Calculated properties

According to LDA (VWN), AlNi$_{5}$ in P4/mmm has a magnetic moment of 0.22 μB per atom.

According to optB88-vdW, LaCdPS in R-3m (+5.4% shear strain between [0001] and [1-100]) has a hole eff. mass (directional harmonic avg.) of 0.673 mₑ.

According to DFT (PBEsol), CuAgIrCo in Pmm2 has a V/N of 13.3 Å^3/atom.

At the DFT (r2SCAN) level, Sn$_{2}$InFe$_{3}$ in P6/mmm shows a magnetic moment of 0.00 μB per atom.

According to hybrid DFT (HSE06), Na2MnSnO4 in P2/m (moments aligned ferromagnetically) has a computed band gap of 1.66 eV.

According to DFT (PBEsol), Pb$_{2}$Mg$_{2}$SbPAs$_{2}$ in P1 has a V/N of 29.8 Å^3/atom.

According to MACE-MPA-0 (machine-learned potential), AgPdK$_{5}$O$_{2}$ in P4/mmm (+1% uniaxial strain along [001]) has an E(ε) − E(0) of 0.438 meV per atom and a σ$_{uniaxial}$ (tensile > 0) of 0.440 GPa.

At the PBEsol0 level, Al$_{3}$InP$_{3}$As in Pmm2 shows a computed band gap of 2.70 eV.